low-cristobalite SiO2(101) (single-silanol coverage: 4.9 nm⁻²), band of the umbrella of CH3 bonded to C (one mode per cell) at the reacting site after the step O-MoCl4* + BEt3 → O-MoEtCl3* + BEt2Cl (earlier: MoCl5 binds at O-H and loses Cl as HCl), 1.6 nm² cell
functional: r2SCAN+rVV10
remark: not checked against measurements; the product may have lower forms
integrated IR absorption intensity per cell, polarised along the surface normal: 9.0 km/mol